We ran r²SCAN+rVV10 on C16H17N in P21 and found that its energy above the ground-state hull is 169 meV atom⁻¹, its energy of cohesion is 4.94 eV/atom and its calculated density is 1.20 g/cm³.
We ran DFT (r2SCAN) on Cs3BiSb2O6 in P-3m1 and found that its distance between the nearest antimony and oxygen atoms is 1.95 angstrom, its distance between the nearest bismuth and oxygen atoms is 2.38 angstrom and its distance between the nearest cesium and oxygen atoms is 3.17 angstrom.